MACE-MPA-0 (machine-learned potential) predicts that a neutral Cu interstitial in HgZnSeTe (R3m) (28-atom cell, from the pure elements) has a defect formation energy of 0.89 eV.
r²SCAN+D3(BJ) gives a neutral vacancy on the aluminum sublattice (VAl) (site 1 of 4) in InGaAl4N6 (Cm, No. 8) (24-atom supercell, elemental reference states) (remark: doubtful: it includes the strain energy of another functional's geometry) a defect formation energy of 9.72 eV.